KCaRhCl6 in P-31c / r2SCAN+rVV10 / calculated smallest direct band-gap energy E_g,dir: 2.30 eV
Ba2YCr3O8 in P4/mmm / r2SCAN+U / CIE L*: 50 / colour parameter a*: -5 / b* value: 0.00 / C*_ab: 5
WSb2O6 in P-1 / DFT-r2SCAN / C11: 97.7 GPa / C12: 39.1 GPa / C13: 21.9 GPa / C22: 93.0 GPa / C23: 27.5 GPa / C33: 126 GPa
Sc2Ru3Si in P63/mmc / DFT-r2SCAN / mean atoms-in-molecules (AIM) charge on Sc: 1.55 e / mean atoms-in-molecules (AIM) charge on Ru: -1.02 e / mean atoms-in-molecules (AIM) charge on Si: -0.03 e
MgPd2Si in Pnma / DFT-r2SCAN / CIE L*: 78 / colour parameter a*: 2 / b* value: 4 / C*_ab: 5
TiMn3Pt12 in P4/mmm / DFT-r2SCAN / cell volume per atom: 15.0 Å³/atom
C17H12Mn2O5 in Pmn21 / r2SCAN+rVV10 / electron density-of-states effective mass: 13 m0 / effective density of states at the conduction band edge at room temperature: 1.1e+21 cm⁻³ / energy separation to the next conduction band: 0.00 eV / valence-band density-of-states effective mass: 23 m0 / valence band effective density of states N_v at room temperature: 2.7e+21 cm⁻³ / energy separation ΔE to the next valence band: 0.00 eV
C17H40N8O10 in C2 / DFT-HSE06 / calculated smallest direct band-gap energy E_g,dir: 6.29 eV / calculated band gap including spin-orbit coupling: 6.29 eV
NbSb2 in I4/mcm / DFT-r2SCAN / density of states at the Fermi level: 0.63 per eV per atom
YbRhIn5 in P4/mmm / DFT-r2SCAN / real permittivity ε′ at 633 nm: -7.3 / ε″(633 nm): 27
Li2Mg5H12 in C2/m / DFT-r2SCAN / electron effective mass along [010]: 0.23 m0 / m_e* at 2° from [101]: 0.75 m0 / m_e* (21° from [001]): 1.4 m0
Ca2MgNi9 in R-3m / DFT-r2SCAN / cell volume per atom: 13.7 Å³/atom